DFT results

| Compound | Symmetry | System | Functional | Defect formation enthalpy ΔHf [eV] |
|---|---|---|---|---|
| BaPtPd2Ga4 | R-3m | neutral Pd-on-Ga antisite (4-fold site), 32-atom cell, from the pure elements | PET-OMAD-S (machine-learned potential) | 0.35 |